1. a Si dangling bond (backed by two C and one O) near the interface of SiO2 on 3C-SiC(001), 0.8 Å into the 3C-SiC from interface 1, Fermi level at the VBM of 3C-SiC, against H2 molecules: r2SCAN meta-GGA (remark: one site in one model; not checked against measurements) formation energy from the H-passivated site (charge +1) -0.18 eV, formation energy from the H-passivated site (charge 0) 1.12 eV, formation energy from the H-passivated site (charge -1) 3.42 eV
2. (Si2Ga)≡N• dangling bond near the Si₃N₄/polar Al₀.₂₅Ga₀.₇₅N interfaces, 1.3 Å into the amorphous Si3N4 from interface 1, the metal face, (0001), of Al0.25Ga0.75N against Si3N4, Fermi level at the VBM of Al0.25Ga0.75N, against H2 molecules: HSE06 hybrid DFT (remark: one site in one model; not checked against measurements) formation energy from the H-passivated site (charge +1) 1.01 eV, formation energy from the H-passivated site (charge -1) 3.48 eV